First-principles data

## CoTa2F12·2H2O (P-1)
r²SCAN+rVV10 results
density: 4.54 g/cm3
E_hull (compound itself excluded from the hull): 3 meV atom⁻¹
cohesive energy E_c: 4.91 eV/atom

## NbV3Re4 (I4/mmm), (112) surface
r²SCAN results
work function φ: 4.3 eV

## CaMgTe2 (calcium magnesium telluride) (P-3m1, #164)
r²SCAN+rVV10 results
cell volume per atom: 29 Å³/atom

## Na26ScNb7O32 (P1)
r²SCAN results
shear modulus: 37 GPa
Young's modulus E: 95 GPa

## Cu6EuF42HfSb6 (R-3, #148)
r²SCAN results
calculated band-gap energy: 0.0 eV

## YAl15N16 (yttrium aluminum nitride) (Pmm2, #25), Be_Al
the study of a defect (r²SCAN, against HSE06's band edges) results
dopant formation energy at mid-gap: 1.43 eV

## LiPd2Si (lithium palladium silicide) (Fm-3m, #225), (210) surface
r²SCAN results
work function φ: 3.9 eV

## Ag7Al7F32MgRu(001) surface (P1, #1)
r²SCAN results
E_surf: 0.4 J/m²

## Sr3Al2O6 (strontium aluminum oxide) (I4/mmm, #139)
HSE results
calculated smallest valence-to-conduction band separation at the same k-point: 3.87 eV
expt.: Sr3Al2O6 (Pa-3): band gap = 6.3 eV

## Mo2AuN (R-3m), (0001) surface
the study of adsorption in HSE06 (starting from r²SCAN's structures) results
E_ads(H) from HSE06: 0.33 eV

## Cu6IrO8 (copper iridium oxide) (Immm, #71), (100) surface
r²SCAN results
E_surf: 1.2 J/m²

## KCuIn2S4 (potassium copper indium sulfide) (R3m, #160)
HSE results
calculated band-gap energy: 1.3 eV

## MgHf3N4 (magnesium hafnium nitride) (Pm-3m, #221), face: (6 1 0)
r²SCAN results
mean specific surface energy of the Wulff polyhedron: 1.61 J/m²
percentage of total facet area from the dominant form in the equilibrium morphology: 100 %
ECS flatness: 1
equilibrium crystal shape (ECS) elongation: 1
particle sphericity from the Wulff construction: 0.81
formation energy of a 5 nm nanoparticle: -1.657 eV/atom

## Cs2GeMgSe4 (I-42m, #121)
HSE06+D3 results
calculated band-gap energy: 3.0 eV

## In2HfO2 (indium hafnium oxide) (R-3m, #166)
a learned potential, on a structure that the potential relaxed and DFT didn't results
MLIP-relaxed volume (no DFT relaxation): 20.69 Å³/atom
ΔE_f with both energy and relaxation from an ML potential instead of DFT: -2.056 eV/atom
MLIP energy above competing phases (MLIP-relaxed structure, no DFT relaxation): 288 meV atom⁻¹

## BeC3Si2 (P63/mmc, #194)
r²SCAN results
shear modulus: 200 GPa
Young's modulus E: 465 GPa